Calculated properties

An In atom (bonded to 6 O; to 5 O without the defect; 3.20 Å from the defect) at interstitial H (charge -1; as a hydroxyl; nearest metals Ga at 2.3 Å, Ga at 2.4 Å, Ga at 3.0 Å, Ga at 3.0 Å and Ga at 3.1 Å) in a-InGaZnO4 (low density, 5.53 g/cc) was studied in HSE06 on r²SCAN geometries (remark: such values missed their lab check, which had only other elements; a learned potential made the glass; metals trap two of the electrons, and in HSE06 such forms are almost never as stable as charge +1; includes a lasting rearrangement of the glass), where its ¹¹⁵In quadrupolar coupling constant C_Q equals 186 MHz.